DFT results

A complex of a boron dopant on a silicon site and a sulfur dopant on a carbon site in 4H-silicon carbide (most favourable atomic arrangement for each defect charge) was studied in HSE06 (remark: not checked against measurements), where its algebraically smallest eigenvalue of Pij, the elastic dipole tensor, in the +1 charge state with EF at the valence-band edge (positive if the crystal expands) equals -0.6 eV, its middle eigenvalue of the elastic dipole tensor, charge state +1, EF at the valence band maximum (positive for lattice expansion) equals 3.4 eV and its P1 in the +1 charge state for EF = Ev (elastic dipole principal values ordered P1 ≥ P2 ≥ P3, positive for dilatation of the crystal) equals 6.8 eV.
An oxygen–silicon divacancy in alpha-quartz silicon dioxide (most favourable atomic arrangement for each defect charge) was studied in HSE06 (remark: the supercell may bias an open shell's anisotropy; depends on the cell's size; not checked against measurements), where its algebraically smallest eigenvalue of Pij, the elastic dipole tensor, in the -1 charge state with EF at the valence-band edge (positive if the crystal expands) equals -27.8 eV, its middle eigenvalue of the elastic dipole tensor, charge state -1, EF at the valence band maximum (positive for lattice expansion) equals 0.6 eV and its P1 in the -1 charge state for EF = Ev (elastic dipole principal values ordered P1 ≥ P2 ≥ P3, positive for dilatation of the crystal) equals 10.6 eV.
The tungsten interstitial in sinoite (disilicon dinitride oxide) (in the lowest-energy configuration along its migration path) was studied in GGA-PBEsol (remark: the supercell may bias an open shell's anisotropy; not checked against measurements), where its algebraically smallest eigenvalue of Pij, the elastic dipole tensor, in the +2 charge state with EF at the valence-band edge (positive if the crystal expands) equals -13.0 eV, its middle eigenvalue of the elastic dipole tensor, charge state +2, EF at the valence band maximum (positive for lattice expansion) equals -4.1 eV and its P1 in the +2 charge state for EF = Ev (elastic dipole principal values ordered P1 ≥ P2 ≥ P3, positive for dilatation of the crystal) equals 4.1 eV.
A complex of a silver dopant on a zinc site and the hydrogen interstitial in zinc-blende ZnS (F-43m, cubic) (most favourable atomic arrangement for each defect charge) was studied in DD-r2SCAN (remark: not checked against measurements), where its algebraically smallest eigenvalue of Pij, the elastic dipole tensor, in the +1 charge state with EF at the valence-band edge (positive if the crystal expands) equals 4.6 eV, its middle eigenvalue of the elastic dipole tensor, charge state +1, EF at the valence band maximum (positive for lattice expansion) equals 10.3 eV and its P1 in the +1 charge state for EF = Ev (elastic dipole principal values ordered P1 ≥ P2 ≥ P3, positive for dilatation of the crystal) equals 11.2 eV.
A phosphorus dopant on a selenium site in zinc(II) selenide (ZnSe) (most favourable atomic arrangement for each defect charge) was studied in DD-r2SCAN (remark: not checked against measurements), where its algebraically smallest eigenvalue of Pij, the elastic dipole tensor, in the 0 charge state (positive if the crystal expands) equals -4.3 eV, its middle principal value of the elastic dipole tensor Pij at q = 0 (positive = expands the crystal) equals -0.1 eV and its largest eigenvalue of the defect force-dipole tensor at charge 0 (positive when the defect expands the lattice) equals -0.1 eV.
Within r²SCAN, the nickel interstitial in monoclinic hafnia (most favourable atomic arrangement for each defect charge) (remark: not checked against measurements) is found to have an algebraically smallest eigenvalue of Pij, the elastic dipole tensor, in the 0 charge state (positive if the crystal expands) of 4.1 eV, a middle principal value of the elastic dipole tensor Pij at q = 0 (positive = expands the crystal) of 5.6 eV and a largest eigenvalue of the defect force-dipole tensor at charge 0 (positive when the defect expands the lattice) of 13.1 eV.
Within HSE06, a complex of a substitutional beryllium impurity and a substitutional tin impurity in carbon (C) (Fd-3m, cubic) (most favourable atomic arrangement for each defect charge) is found to have an algebraically smallest eigenvalue of Pij, the elastic dipole tensor, in the 0 charge state (positive if the crystal expands) of 23.3 eV, a middle principal value of the elastic dipole tensor Pij at q = 0 (positive = expands the crystal) of 57.5 eV and a largest eigenvalue of the defect force-dipole tensor at charge 0 (positive when the defect expands the lattice) of 57.5 eV.
Within HSE06, a complex of a substitutional bismuth impurity and a substitutional selenium impurity in silicon (Si) (most favourable atomic arrangement for each defect charge) is found to have an algebraically smallest eigenvalue of Pij, the elastic dipole tensor, in the +1 charge state with EF at the valence-band edge (positive if the crystal expands) of 7.9 eV, a middle eigenvalue of the elastic dipole tensor, charge state +1, EF at the valence band maximum (positive for lattice expansion) of 7.9 eV and a P1 in the +1 charge state for EF = Ev (elastic dipole principal values ordered P1 ≥ P2 ≥ P3, positive for dilatation of the crystal) of 17.5 eV.
Within DD-r2SCAN, a complex of a fluorine dopant on an oxygen site and a titanium dopant on a hafnium site in zircon-type hafnium orthosilicate (most favourable atomic arrangement for each defect charge) (remark: the supercell may bias an open shell's anisotropy; not checked against measurements) is found to have an algebraically smallest eigenvalue of Pij, the elastic dipole tensor, in the -1 charge state with EF at the valence-band edge (positive if the crystal expands) of 5.8 eV, a middle eigenvalue of the elastic dipole tensor, charge state -1, EF at the valence band maximum (positive for lattice expansion) of 7.9 eV and a P1 in the -1 charge state for EF = Ev (elastic dipole principal values ordered P1 ≥ P2 ≥ P3, positive for dilatation of the crystal) of 12.9 eV.
Within HSE06, Mg on Ga's site next to Mg on Ga's site in wurtzite GaN (P63mc) (in its lowest form at each charge) (remark: not checked against measurements) is found to have an algebraically smallest eigenvalue of Pij, the elastic dipole tensor, in the -1 charge state with EF at the valence-band edge (positive if the crystal expands) of 5.0 eV, a middle eigenvalue of the elastic dipole tensor, charge state -1, EF at the valence band maximum (positive for lattice expansion) of 9.8 eV and a P1 in the -1 charge state for EF = Ev (elastic dipole principal values ordered P1 ≥ P2 ≥ P3, positive for dilatation of the crystal) of 10.3 eV.
Cl on O's site next to Zr on Al's site in alpha-Al2O3 (R-3c) (in its lowest form at each charge) was studied in r²SCAN (remark: the spin is unsure; the supercell may bias an open shell's anisotropy; not checked against measurements), where its algebraically smallest eigenvalue of Pij, the elastic dipole tensor, in the 0 charge state (positive if the crystal expands) equals 28.8 eV, its middle principal value of the elastic dipole tensor Pij at q = 0 (positive = expands the crystal) equals 41.5 eV and its largest eigenvalue of the defect force-dipole tensor at charge 0 (positive when the defect expands the lattice) equals 47.8 eV.
Within HSE06, the ruthenium interstitial in anatase (titania) (in the lowest-energy configuration along its migration path) (remark: a rival form or path lies close; the supercell may bias an open shell's anisotropy; not checked against measurements) is found to have an algebraically smallest eigenvalue of Pij, the elastic dipole tensor, in the +4 charge state with EF at the valence-band edge (positive if the crystal expands) of 18.1 eV, a middle eigenvalue of the elastic dipole tensor, charge state +4, EF at the valence band maximum (positive for lattice expansion) of 26.0 eV and a P1 in the +4 charge state for EF = Ev (elastic dipole principal values ordered P1 ≥ P2 ≥ P3, positive for dilatation of the crystal) of 30.5 eV.
Si on Ga's site next to interstitial H in zinc-blende GaAs (F-43m) (in its lowest form at each charge) was studied in DD-r2SCAN, where its algebraically smallest eigenvalue of Pij, the elastic dipole tensor, in the 0 charge state (positive if the crystal expands) equals -1.1 eV, its middle principal value of the elastic dipole tensor Pij at q = 0 (positive = expands the crystal) equals 0.1 eV and its largest eigenvalue of the defect force-dipole tensor at charge 0 (positive when the defect expands the lattice) equals 0.1 eV.
An antimony dopant on an yttrium site in bixbyite yttria (most favourable atomic arrangement for each defect charge) was studied in HSE06 (remark: not checked against measurements), where its algebraically smallest eigenvalue of Pij, the elastic dipole tensor, in the 0 charge state (positive if the crystal expands) equals 2.2 eV, its middle principal value of the elastic dipole tensor Pij at q = 0 (positive = expands the crystal) equals 2.2 eV and its largest eigenvalue of the defect force-dipole tensor at charge 0 (positive when the defect expands the lattice) equals 2.5 eV.
Within DD-r2SCAN, a substitutional technetium impurity in germanium (Ge) (most favourable atomic arrangement for each defect charge) is found to have an algebraically smallest eigenvalue of Pij, the elastic dipole tensor, in the 0 charge state (positive if the crystal expands) of -0.3 eV, a middle principal value of the elastic dipole tensor Pij at q = 0 (positive = expands the crystal) of -0.3 eV and a largest eigenvalue of the defect force-dipole tensor at charge 0 (positive when the defect expands the lattice) of 0.6 eV.
Within r²SCAN, the potassium interstitial in rhombohedral LAO (R-3c, rhombohedral) (in the lowest-energy configuration along its migration path) (remark: rough, as the host's stress is far from linear; a rival form or path lies close; not checked against measurements) is found to have an algebraically smallest eigenvalue of Pij, the elastic dipole tensor, in the +1 charge state with EF at the valence-band edge (positive if the crystal expands) of 27.1 eV, a middle eigenvalue of the elastic dipole tensor, charge state +1, EF at the valence band maximum (positive for lattice expansion) of 29.5 eV and a P1 in the +1 charge state for EF = Ev (elastic dipole principal values ordered P1 ≥ P2 ≥ P3, positive for dilatation of the crystal) of 43.3 eV.